Q: What does r2SCAN give for Zn3InAu2 (P-4m2, tetragonal)?
A: The V/N is 19 Å³ per atom.

Task: estimate the r2SCAN result for RhNaS2 (P-3m1, trigonal) (remark: without LO-TO splitting).
Answer: highest Γ-point phonon frequency 327 1/cm

Q: What does r2SCAN+D4 give for In3AlCa2O8 (Pm, monoclinic)?
A: The one-third of the trace of the high-frequency dielectric tensor is 3.658 and the static refractive index n(0) averaged over directions is 1.913.

Task: estimate the r2SCAN result for BaCa5Ga2O2 (I4/mmm).
Answer: electronic DOS in a window of about ±0.4 eV centered on the Fermi energy 0.425 states/eV per atom and ω_max(Γ) of the simulation cell 346.2 1/cm

Task: estimate the PBEsol result for W2ZrC (P63/mmc, hexagonal).
Answer: V/N 15 Å³ per atom

Task: estimate the evGW0@r2SCAN result for Ba2AuP (Fm-3m).
Answer: theoretical band gap 1.1 eV

Task: estimate the r2SCAN result for In2CdSiO6 (R-3, rhombohedral).
Answer: V/N 11 Å³ per atom

Task: estimate the PBEsol result for Al4RuTi (Cmmm, orthorhombic).
Answer: wavenumber of the lowest-lying optical phonon at the Brillouin zone centre (negative if imaginary) 63.38 1/cm

Q: What does LDA give for Y2CsRbSe4 (P-6m2, hexagonal)?
A: The hole eff. mass (directional harmonic avg.) is 0.532 mₑ.

Task: estimate the LDA result for NiIrScY (F-43m, cubic).
Answer: V/N 17 Å³ per atom

Q: What does PET-MAD-S 1.6 (machine-learned potential) give for TiSrF6 (R-3m, rhombohedral)?
A: The formation energy per atom is -4.0 eV atom⁻¹.

Q: What does PBEsol give for HgSn2Pb2S5 (Cm, monoclinic) (biaxially strained by +1.5% in the (010) plane, cell otherwise fixed)?
A: The theoretical Eg^dir is 0.450 eV.